DFT results

Calculations on the etch step (*Ge)2GeF2 + H2O(g) → (*Ge)GeF2(OH) + *GeH (H2O breaking the Ge-Ge back bond; once the site has reacted with 1 HF) on (2×1)-reconstructed Ge(100) surface with each dimer atom capped by a single H (1.28 nm² surface cell) with rev-vdW-DF2//r2SCAN+rVV10 (remark: r2SCAN+rVV10 missed its lab check on barriers) yield an E(TS) − E(adsorbed reactants) of 1.52 eV, a saddle-point energy relative to the separated-reactant asymptote of 1.18 eV, a backward activation energy Ea,b of 0.89 eV and an effective activation energy Ea,eff (greatest rise from any state to any later state) of 1.52 eV.
With HSE06-D3(BJ)//r2SCAN+rVV10, we obtain for the etch step (*Si)GeH2F → *SiH + GeHF(g) (GeHF leaving) on Si(111) with one H bonded to every outermost Si atom (1.15 nm² surface cell) (remark: r2SCAN+rVV10 missed its lab check on barriers; a higher saddle may lie on the way; other bonds change too; the products lie above the transition state; the saddle covers only a later part of the step) a ΔE‡ of 1.20 eV and an overall energy barrier, desorption included (largest energy rise from any state to any later state) of 1.71 eV.